With CCSD(T)//ωB97X-D3(BJ), we obtain for the gas-phase dissociation GaMe3(NHMe2) → GaMe2(NHMe2) + CH3 (remark: not checked against measurements) a BDE at 0 K of 3.39 eV.
With CCSD(T)//ωB97X-D3(BJ), we obtain for the unimolecular gas-phase decomposition of WOCl4(AsH3) to WOCl4 + AsH3 (remark: not checked against measurements; some of this molecule's thresholds have a large triples correction) a BDE at 0 K of 0.33 eV.
With PBEsol ΔSCF on HSE06 geometries, we obtain for a C atom (bonded to 1 H at 1.10 Å and 3 Si at 1.86 to 1.87 Å; bonded to the added H; 1.1 Å into the 4H-SiC from the interface) at interstitial H (charge 0; spin moment 1 μB; 0.1 Å into the 4H-SiC from the interface) in a stack of SiO2 on 4H-SiC(1-100) (remark: atoms' shifts narrowly missed their lab check; one small model of the interface; the mean of any spin-split line) a ΔBE (C 1s, same atom, with defect minus without) of -0.15 eV.
With B3LYP-D4/C-PCM, we obtain for the intermediate in the aqueous cleavage of the Si-O bond of Si(OH)3-OH by F⁻ (6 further explicit waters, etchant at 1 mol/L, associative path; at this point: adduct) a length of the Si–O bond to the leaving group of 1.735 Å, a Si–F bond distance (new bond) of 1.749 Å and a ∠(new ligand–central atom–leaving group) of 179 deg.
With r²SCAN+rVV10, we obtain for the band of the antisymmetric C-H stretch of CH3 bonded to N (the higher in wavenumber of 2 such; 6 modes per cell) at the reacting site after the step Hf-O-H* + Zr(NMe2)4 → Hf-O-Zr(NMe2)3* + HNMe2 (earlier: HfCl4 binds at O-H and loses Cl as HCl, then H2O replaces the grafted group's Cl with OH, releasing HCl (three times)) on α-cristobalite SiO2(101) with 4.9 single silanols per nm² (1.6 nm² cell) (remark: such values missed their lab check in r2SCAN+rVV10; the product may have lower forms) an intensity-weighted average harmonic wavenumber of 3059 cm⁻¹, an anharmonic wavenumber ν̃_anh (Morse approximation) of 2925 cm⁻¹ and a harmonic vibrational frequency upon H-to-D isotopic substitution of 2263 cm⁻¹.
With LAK ΔSCF on r²SCAN geometries, we obtain for a Zn atom (neighbours O at 1.92, 2.06 and 2.19 Å; H at 1.65 Å; nearest metal Ga at 2.68 Å; 1.65 Å from the defect) at an O vacancy with one H 2.8 Å away (charge -1; as H on metal; the missing O was bonded to 2 Ga and 1 Zn; the metals nearest to the vacant site are Ga at 1.5 Å, Zn at 1.9 Å, Ga at 2.1 Å, Zn at 3.3 Å and Ga at 3.4 Å) in amorphous Ga-Zn oxide (Ga:Zn = 1:1) (remark: not checked against measurements; a learned potential made the glass; metals trap two of the electrons; without the cell's charged background, about 0.2 eV higher per unit of positive charge) a Zn 2p core-level shift (CLS) from the mean Zn binding energy in the pristine film of 0.32 eV.
With HSE06, we obtain for an N vacancy near the interface of SiO2 on Si3N4 (model 2) (within a-Si3N4, 6.3 Å beyond interface 2, first shell of 3 Si) (remark: one site in one model; the glass itself may hold the carrier; its rebonding leaves an atom further out short of a bond; this method missed its lab check; includes rebonding) an optical (vertical) transition level ε_opt(+3→+2) with respect to the valence band maximum of amorphous Si3N4 of 2.89 eV, a reorganisation energy released in charge state +2 after vertical charge transition from +3 of 2.20 eV, an optical (vertical) transition level ε_opt(+2→+3) with respect to the valence band maximum of amorphous Si3N4 of -0.88 eV, a reorganisation energy released in charge state +3 after vertical charge transition from +2 of 1.57 eV and a ΔQ between the relaxed geometries of charge states +3 and +2 of 4.2 amu^½ Å.
Calculations on the surface reaction SiCl4(ads) → SiCl3(ads) + Cl(ads) on Co/Si-terminated CoSi(100) initially covered with PF3 at 3.4 per nm² (supercell area of 1.17 nm²) with r²SCAN+rVV10//rev-vdW-DF2 (remark: the same calculation in rev-vdW-DF2 missed its lab check on clean surfaces' barriers; DFT didn't follow the whole path; the slab's lower magnetic state isn't used) yield an activation energy from the adsorbed reactant of 0.43 eV and a ΔE_TS relative to the clean surface (gas-phase reference for both) of -0.29 eV.
Calculations on the aqueous cleavage of the Si-C bond of Si(OH)2F-CH2SiH3 (a cluster model of SiC or SiCO) by water (helped by ethylenediamine) (3 further explicit waters, etchant at 1 mol/L, associative path) with r²SCAN-D4/SMD//B3LYP-D4 (remark: this method missed its lab check) yield a largest free energy barrier at 25 °C measured from the reactants or any preceding minimum of 116.0 kJ/mol and a log10(k_Eyring/s⁻¹) per bond at 25 °C with 1 mol/L etchant of -7.5.
With PBEsol ΔSCF on r²SCAN geometries, we obtain for a Ga–In defect pair (Ga(i)–In(Ga)) in GaN (charge +3, atom: In with 4 N at 2.09 to 2.19 Å, part of the defect) (remark: such values missed their lab check, which had only other elements) an In 3d XPS chemical shift vs. In on the Ga site (q = 0) of 1.24 eV.
With rev-vdW-DF2, we obtain for gaseous Mn(C17H29)(C13H23) (C17H29 has SMILES CC(C)(C)c1cc(C(C)(C)C)[c-](C(C)(C)C)c1, C13H23 has SMILES C=C(C=C([CH2-])C(C)(C)C)C(C)(C)C) (corresponding to the crystal of space group P21/c with a primitive cell of 4 formula units) a net dipole moment of 0.66 D and an average length of the Mn–C bonds of 2.288 Å.
Calculations on the reaction SiH2Cl2* → SiHCl2* + H* on Si-terminated PtSi(011) (axes b < a < c) precovered with 3.8 CH3 per nm² (supercell area of 1.58 nm²) with harmonic transition-state theory on r²SCAN+rVV10//rev-vdW-DF2 (remark: the same calculation in rev-vdW-DF2 missed its lab check on clean surfaces' barriers) yield a log10 of the forward rate coefficient in s⁻¹ at 200 °C of 9.9, a log10 of the forward rate coefficient in s⁻¹ at 300 °C of 10.3, a log10 of the forward rate coefficient in s⁻¹ at 400 °C of 10.5, a log10 of the reverse rate constant in s⁻¹ at 300 °C, per site at unit coverages of -2.6 and a log10 γ (reaction probability per gas-phase collision with the surface, no blocking by the layer, 300 °C) of -1.8.
With harmonic transition-state theory on rev-vdW-DF2, we obtain for Hf(NH3)Br* dissociation to Hf(NH3)* + Br* on the HfN(100) surface exposing both Hf and N (remark: this method missed its lab check on barriers) a log10 of the forward rate coefficient in s⁻¹ at 200 °C of 6.7, a log10 of the forward rate coefficient in s⁻¹ at 300 °C of 7.6 and a log10 of the forward rate coefficient in s⁻¹ at 400 °C of 8.3.
Calculations on an In atom (bonded to 6 O; 3.69 Å from the defect) at an O vacancy (charge 0; the missing O was bonded to 2 In, 1 Ga and 1 Zn; nearest metals In at 1.7 Å, Ga at 1.8 Å, Zn at 2.2 Å, In at 2.4 Å and In at 3.4 Å) in In-Ga-Zn oxide (amorphous, 3:2:1 metal atomic ratio) with LAK on r²SCAN geometries (remark: such values missed their lab check, which had only other elements; a learned potential made the glass) yield a ¹¹⁵In quadrupolar coupling constant C_Q of 265 MHz.
Calculations on the reaction Si2H6* → SiH3SiH2* + H* on Ni-terminated δ-Ni2Si(100) (axes b < a < c) precovered with 5.7 CO per nm² (supercell area of 1.05 nm²) with harmonic transition-state theory on rev-vdW-DF2 (remark: this method missed its lab check on clean surfaces' barriers) yield a log10 γ (reaction probability per gas-phase collision with the surface, no blocking by the layer, 300 °C) of 0.0.
With r2SCAN, we obtain for an O atom (bonded to 1 In and 3 Zn; 3.61 Å from the defect) at interstitial H (charge +1; as a hydroxyl; nearest metals In at 2.6 Å, In at 2.7 Å, In at 2.7 Å, Zn at 2.8 Å and In at 2.9 Å) in amorphous In-Zn oxide (In:Zn = 2:1) (remark: such values missed their lab check; a learned potential made the glass; includes a lasting rearrangement of the glass) an oxygen-17 quadrupolar coupling C_Q of -2.83 MHz and a quadrupolar asymmetry parameter η_Q of 0.41.
Calculations on an In atom (bonded to 5 O at 2.03 to 2.26 Å; 3.2 Å from the defect's centre; 0.2 Å into the amorphous InGaZnO4 from the interface) at an O vacancy (charge +2; 1.9 Å into the amorphous HfO2 from the interface) in a stack of amorphous InGaZnO4 with an amorphous HfO2 overlayer with r²SCAN ΔSCF on HSE06 geometries (remark: atoms' shifts narrowly missed their lab check; one small model of the interface; includes a wider rearrangement of the stack; atoms move off their sites; the defect has rebonded away from its first site) yield an In 3d binding energy shift relative to the average inside the defect-free amorphous InGaZnO4 of 0.31 eV.
Calculations on the recoil ejection of OH from the surface of rearranged form of bare monoclinic HfO2(001), then modified (added HCl: 0.9 per nm²) (COM kick to OH along the outward normal, 2 O-Hf bonds to slab, group's O at depth 0.94 Å from topmost atom, A_cell = 1.06 nm², T = 0 K) with HSE06 on r²SCAN geometries (remark: not checked against measurements) yield a neutral OH removal energy at frozen geometry of 6.21 eV.
Calculations on Mg_1 on clean TiC(100) (not reacted with the substrate) with r²SCAN+rVV10 (remark: this method missed its lab check) yield an adatom binding energy E_b, free-atom reference (positive = bound) of 1.17 eV.
With rev-vdW-DF2//r²SCAN+rVV10, we obtain for the reaction O(surface) + F2(g) → 2 F(surface) + 1/2 O2(g) on rearranged form of fluorinated α-Al2O3(1-102), with terminal F and bridging F, after replacing 2.5 O per nm² by 2 F each (1.22 nm² supercell) (remark: not checked against measurements; a rebuilt layer, which a real surface needn't reach) a mean energy change of the reaction on going from zero to this coverage of -4.64 eV.
With RPBE-D3//r²SCAN+rVV10, we obtain for AlMe2(OiPr) adsorbed on fluorinated bixbyite Y2O3(111), with 3.1 bridging F per nm² (molecular adsorption, coverage 0.52 nm⁻²) (remark: not checked against measurements; counts from the monomer, though the vapour can be largely dimers) an adsorption energy (negative if bound) of -2.83 eV.
Calculations on an O atom (bonded to 1 Ga and 3 Zn; 2.51 Å from the defect) at interstitial H (charge +1; as a hydroxyl; nearest metals Zn at 2.5 Å, Zn at 2.5 Å, Zn at 2.5 Å, Zn at 2.8 Å and Zn at 2.8 Å) in a-Ga-Zn-O (cation ratio Ga:Zn = 1:2) with HSE06 on r²SCAN geometries (remark: such values missed their lab check; a learned potential made the glass) yield an oxygen-17 quadrupolar coupling C_Q of -2.98 MHz.
Calculations on (Zn, W) co-doped layered hexagonal GaN with 12.5% Zn and 4.17% W on the cation sites, layers held flat (σ = 0, single SQS configuration, Ga40Zn6W2N48) with r²SCAN+rVV10 (remark: not checked against measurements) yield an a lattice parameter of 3.316 Å and a unit-cell edge c of 4.729 Å.
Calculations on a parallel bilayer of CdI2-type ZnBr2 on ZrSe2 in AbC CaB stacking (atomic planes listed from the bottom, A/B/C for anions, layers strained to share one in-plane unit cell) with r²SCAN+rVV10 (remark: not checked against measurements) yield a ΔE relative to AbC AbC stacking of 66.74 meV per unit cell, a perpendicular distance between facing atomic planes of neighbouring layers of 3.799 Å and a dipole potential step (upper vacuum relative to lower vacuum) of 105.4 mV.
Calculations on an arsenic vacancy with F added, close to the interface between Al2O3 and As-terminated GaAs(001) (depth 0.7 Å in the GaAs, upper As-terminated (001) face against Al2O3, interface 1) with HISS (remark: one site in one model; a metastable level in HSE06; its depth differs with its charge; the same calculation in HSE06 missed its lab check) yield a defect transition level (+2/+1) above E_V of GaAs of 0.77 eV.
Calculations on the reaction Ti(CH3CH(CH3)O)2* → Ti(CH3CH(CH2)O)(CH3CH(CH3)O)* + H* on Si/Ti-terminated C54-TiSi2(131) (axes a < b < c) with harmonic transition-state theory on optB88-vdW//rev-vdW-DF2 (remark: the same calculation in rev-vdW-DF2 missed its lab check on barriers; the barrier may be too low, as DFT didn't follow the whole path) yield a log10 of the forward rate coefficient in s⁻¹ at 200 °C of 4.1, a log10 of the forward rate coefficient in s⁻¹ at 300 °C of 5.5, a log10 of the forward rate coefficient in s⁻¹ at 400 °C of 6.5 and a log10 of the reverse rate constant in s⁻¹ at 300 °C, per site at unit coverages of 8.4.
With optB88-vdW//rev-vdW-DF2, we obtain for the ligand dissociation step Rh(acac)* → Rh* + acac* on a Rh(100) slab (acac: acetylacetonate) (remark: the same calculation in rev-vdW-DF2 missed its lab check; the barrier may be too low, as DFT didn't follow the whole path) an activation energy from the adsorbed reactant of 0.84 eV.
Calculations on polar Pca2₁ Hf0.5Zr0.5O2 with cation-site fractions of 6.25% Y and 3.12% W (0 GPa, one Zr15Hf14Y2WO64 quasirandom supercell, spatially uniform +P to −P switching, cross-plane oxygen motion through Pbcm) with r²SCAN+rVV10 (remark: not checked against measurements) yield a polarization reversal barrier of 146.6 meV per formula unit, an E_reversed − E_initial (dopants fixed in place) of 1.7 meV per formula unit and a spontaneous polarization P_s (half the switched charge along c) of 67.5 μC cm⁻².
With HSE06 ΔSCF on r²SCAN geometries, we obtain for a Zn atom (with a share of the trapped electrons; neighbours O at 1.87, 2.00 and 2.49 Å; nearest metal Zn at 2.48 Å; 1.58 Å from the defect) at an O vacancy with one H 3.8 Å away (charge -1; as H on metal; the missing O was bonded to 1 In, 1 Ga and 2 Zn; the metals nearest to the vacant site are Zn at 1.6 Å, In at 1.6 Å, Zn at 2.1 Å, Zn at 2.4 Å and Ga at 2.9 Å) in In-Ga-Zn oxide (amorphous, 1:1:4 metal atomic ratio) (remark: not checked against measurements; a learned potential made the glass; it may ionize in a larger cell; metals trap two of the electrons, and in HSE06 such forms are almost never as stable as charge +1; without the cell's charged background, about 0.2 eV higher per unit of positive charge) a Zn 2p core-level shift (CLS) from the mean Zn binding energy in the pristine film of 0.00 eV.
With rev-vdW-DF2, we obtain for solid Sr(C13H23)2(thf) (C13H23 has SMILES C=C(C=C([CH2-])C(C)(C)C)C(C)(C)C) (4 formula units per primitive cell of the P-1 molecular crystal) (remark: this method missed its lab check on differences between like compounds; this functional's sublimation energies depend on the pseudopotentials) an energy of sublimation in the static-lattice approximation of 168.8 kJ/mol, a heat of sublimation at 298 K (approximated as static energy − 2RT) of 163.9 kJ/mol, an intermolecular cohesive energy (molecules fixed in their crystal conformation) of 185.7 kJ/mol and a ΔE_relax (isolated molecule, crystal geometry → optimized geometry) of -16.9 kJ/mol.
Calculations on solid Zn(C8H14NO)2 (C8H14NO has SMILES CC([O-])=CC(C)=NC(C)C) (molecular crystal, space group Iba2, 4 formula units per primitive cell) with rev-vdW-DF2 (remark: this method missed its lab check on differences between like compounds) yield a ΔE_ZPE (gas minus crystal) of -5.1 kJ/mol.
Calculations on an O atom (bonded to 1 In and 3 Zn; 3.01 Å from the defect) at an O vacancy holding one H (charge +1; as H on metal; the missing O was bonded to 1 In and 3 Zn; nearest metals In at 2.0 Å, Zn at 2.1 Å, Zn at 2.3 Å, Zn at 3.1 Å and Zn at 3.2 Å) in a-In-Zn-O (cation ratio In:Zn = 1:5) with r2SCAN (remark: such values missed their lab check; a learned potential made the glass) yield an oxygen-17 quadrupolar coupling C_Q of -1.68 MHz and a quadrupolar asymmetry parameter η_Q of 0.79.